Simulation summary

When Hf(NMe2)4 adsorbed on β-Si3N4(0001) with 6.0 OH and 6.0 NH per nm² (coverage 0.67 per nm², reacted: HfC8H25N4 (with H from the surface, on O)) is calculated with rev-vdW-DF2//r2SCAN+rVV10 (remark: not checked against measurements; the surface is metastable, as it has a lower form; other products may be lower), the energy of reactive adsorption from the gas phase, negative for exothermic adsorption is -1.78 eV. We ran rev-vdW-DF2 on HexSH adsorbed on W(110), with half a layer of O in threefold hollows (2×1) (coverage 0.88 per nm², reacted: split into C6H13S (on W) and H (on W), 1 S-H bond opened) (remark: not checked against measurements; other products may be lower) and found that its energy of reactive adsorption from the gas phase, negative for exothermic adsorption is -2.66 eV. We ran r2SCAN+rVV10 on RuO4 on clean NiSi(010) (Pnma setting, b the shortest axis) (coverage 0.89 per nm², reacted: split into RuO3 (on Ni and Si) and O (on Si), 1 Ru-O bond opened) (remark: not checked against measurements; the thin slab distorts; the surface is metastable, as it has a lower form; other products may be lower) and found that its energy of reactive adsorption from the gas phase, negative for exothermic adsorption is -8.22 eV. When Cl2 adsorbed on Ru(0001), with a full layer of H in fcc hollows (coverage 0.99 per nm², reacted: split into 2 × Cl (on Ru), 1 Cl-Cl bond opened) is calculated with r2SCAN+rVV10 (remark: not checked against measurements; other products may be lower), the energy of reactive adsorption from the gas phase, negative for exothermic adsorption is -2.21 eV. When ZnMe2 adsorbed on bare α-Al2O3(0001) (coverage 0.73 per nm², reacted: split into ZnCH3 (on O) and CH3 (on Al), 1 Zn-C bond opened) is calculated with RPBE-D3//r2SCAN+rVV10 (remark: not checked against measurements; other products may be lower), the energy of reactive adsorption from the gas phase, negative for exothermic adsorption is -1.84 eV. We ran r2SCAN+rVV10 on Ta(NMe2)5 adsorbed on bare Rh(111) (coverage 1.01 per nm², reacted: split into TaC8H24N4 (on Rh) and C2H6N (on Rh), 1 Ta-N bond opened) (remark: this method missed its lab check; other products may be lower) and found that its energy of reactive adsorption from the gas phase, negative for exothermic adsorption is -3.09 eV. We ran rev-vdW-DF2//r2SCAN+rVV10 on CF on Si0.5Ge0.5(100)-(2×1):H, one H on every dimer atom (coverage 0.82 per nm², reacted: CHF (with H from the surface, on Ge and Si)) (remark: not checked against measurements; one random arrangement of the alloy) and found that its energy of reactive adsorption from the gas phase, negative for exothermic adsorption is -3.87 eV. When HCl adsorbed on zinc-blende ZnS(110), with one H2S for each top Zn, a third of them split into SH and H (coverage 0.82 per nm², reacted: split into Cl (on Zn) and H (on S), 1 Cl-H bond opened) is calculated with ωB97M-V//r2SCAN+rVV10 (remark: not checked against measurements; the surface is metastable, as it has a lower form; other products may be lower), the energy of reactive adsorption from the gas phase, negative for exothermic adsorption is -0.63 eV. When HCl on the bare tantalum (110) surface (coverage 0.81 per nm², reacted: split into Cl (on Ta) and H (on Ta), 1 Cl-H bond opened) is calculated with RPBE (remark: the same calculation in r2SCAN+rVV10 missed its lab check; other products may be lower), the energy of reactive adsorption from the gas phase, negative for exothermic adsorption is -2.96 eV. We ran RPBE-D3//r2SCAN+rVV10 on SOCl2 adsorbed on the clean m-ZrO2(-111) surface (coverage 0.75 per nm², reacted: split into SOCl (on O and Zr) and Cl (on Zr), 1 S-Cl bond opened) (remark: not checked against measurements; other products may be lower) and found that its energy of reactive adsorption from the gas phase, negative for exothermic adsorption is -2.21 eV. When O2 adsorbed on an amorphous Si2N2O surface terminated with 1.7 NH2, 3.4 OH and 3.4 NH groups per nm² (coverage 0.85 per nm², reacted: split into O (on N) and O (on Si), 1 O-O bond opened) is calculated with rev-vdW-DF2//r2SCAN+rVV10 (remark: not checked against measurements; one small patch, and a learned potential made the glass; the surface is metastable, as it has a lower form; other products may be lower), the energy of reactive adsorption from the gas phase, negative for exothermic adsorption is -0.54 eV. We ran HSE06-D3//r2SCAN+rVV10 on acetylacetone (enol) adsorbed on hydroxylated β-Ga2O3(010), with 5.8 terminal OH and 5.8 bridging OH per nm² (coverage 0.73 per nm², reacted: split into C5H7O2 (on Ga) and H (on O), 1 O-H bond opened) (remark: not checked against measurements; other products may be lower) and found that its energy of reactive adsorption from the gas phase, negative for exothermic adsorption is -1.16 eV. We ran HSE06-D3//r2SCAN+rVV10 on the HfCl4 + clean bixbyite Y2O3(111) system (coverage 0.52 per nm², reacted: split into HfCl3 (on O and Y) and Cl (on Y), 1 Hf-Cl bond opened) (remark: not checked against measurements; other products may be lower) and found that its energy of reactive adsorption from the gas phase, negative for exothermic adsorption is -5.76 eV. When atomic H adsorbed on Si(111), with one CH3 on each top Si atom (coverage 0.87 per nm², reacted: CH4 (with CH3 from the surface, unbound)) is calculated with rev-vdW-DF2//r2SCAN+rVV10 (remark: not checked against measurements; other products may be lower), the energy of reactive adsorption from the gas phase, negative for exothermic adsorption is -1.74 eV. When SiCl4 on the bare platinum (111) surface (coverage 0.94 per nm², reacted: split into SiCl3 (on Pt) and Cl (on Pt), 1 Si-Cl bond opened) is calculated with r2SCAN+rVV10 (remark: this method missed its lab check; other products may be lower), the energy of reactive adsorption from the gas phase, negative for exothermic adsorption is -1.83 eV. We ran rev-vdW-DF2 on HfCl4 on the unpassivated, W-terminated (0001) surface of WC (coverage 1.14 per nm², reacted: split into HfCl2 (on W) and 2 × Cl (on W), 2 Hf-Cl bonds opened) (remark: the same calculation in r2SCAN+rVV10 missed its lab check; other products may be lower) and found that its energy of reactive adsorption from the gas phase, negative for exothermic adsorption is -2.82 eV. We ran RPBE-D3//r2SCAN+rVV10 on SiH4 adsorbed on hydroxylated wurtzite ZnO(0001), with 5.6 bridging OH per nm² (coverage 0.92 per nm², reacted: split into SiH3 (on O) and H (on Zn), 1 Si-H bond opened) (remark: not checked against measurements; the slab has an unscreened polarization field; other products may be lower) and found that its energy of reactive adsorption from the gas phase, negative for exothermic adsorption is -1.47 eV. When TiCl4 adsorbed on bare θ-TaN(0001), ending in Ta (coverage 1.12 per nm², reacted: split into TiCl2 (on Ta) and 2 × Cl (on Ta), 2 Ti-Cl bonds opened) is calculated with r2SCAN+rVV10 (remark: this method missed its lab check; the surface is metastable, as it has a lower form; other products may be lower), the energy of reactive adsorption from the gas phase, negative for exothermic adsorption is -5.58 eV. We ran ωB97M-V//r2SCAN+rVV10 on Hf(OiPr)4 adsorbed on amorphous SiO2 with 2.1 OSiMe3 and 2.1 OH per nm² (coverage 0.69 per nm², reacted: split into HfSiC12H30O4 (with C3H9OSi from the surface, on O) and C3H7O (on Si), 1 Hf-O bond opened) (remark: not checked against measurements; one small patch, and a learned potential made the glass; counts from the monomer, though the vapour can be largely dimers; the surface is metastable, as it has a lower form; other products may be lower) and found that its energy of reactive adsorption from the gas phase, negative for exothermic adsorption is -1.42 eV. We ran r2SCAN+rVV10 on GeH4 adsorbed on bare C54-TiSi2(001) (coverage 0.64 per nm², reacted: split into GeH3 (on Si and Ti) and H (on Si and Ti), 1 Ge-H bond opened) (remark: not checked against measurements; the thin slab distorts; the surface is metastable, as it has a lower form; other products may be lower) and found that its energy of reactive adsorption from the gas phase, negative for exothermic adsorption is -1.32 eV. We ran rev-vdW-DF2 on HexSH adsorbed on bare Co(0001) (coverage 0.68 per nm², reacted: split into C6H13S (on Co) and H (on Co), 1 S-H bond opened) (remark: the same calculation in r2SCAN+rVV10 missed its lab check; other products may be lower) and found that its energy of reactive adsorption from the gas phase, negative for exothermic adsorption is -2.57 eV. We ran r2SCAN+rVV10 on InMe3 adsorbed on fluorinated bixbyite In2O3(111), with 10.1 F per nm² (coverage 0.56 per nm², reacted: split into InC2H6 (on F and O) and CH3 (on O), 1 In-C bond opened) (remark: not checked against measurements; electrons probably enter the slab's conduction band, so it's sensitive to the cell and method; one of several forms of this termination; other products may be lower) and found that its energy of reactive adsorption from the gas phase, negative for exothermic adsorption is -2.18 eV. We ran r2SCAN+rVV10 on atomic O adsorbed on aminated monoclinic HfO2(001), with 3.8 bridging NH2 and 3.8 bridging OH per nm² (coverage 0.95 per nm², reacted: NOH2 (with NH2 from the surface, on Hf)) (remark: not checked against measurements; the surface is metastable, as it has a lower form; other products may be lower) and found that its energy of reactive adsorption from the gas phase, negative for exothermic adsorption is -3.43 eV. We ran rev-vdW-DF2 on MeSH adsorbed on bare RuO2(110) (coverage 0.85 per nm², reacted: split into CH3S (on Ru) and H (on O), 1 S-H bond opened) (remark: the same calculation in r2SCAN+rVV10 missed its lab check; other products may be lower) and found that its energy of reactive adsorption from the gas phase, negative for exothermic adsorption is -2.26 eV.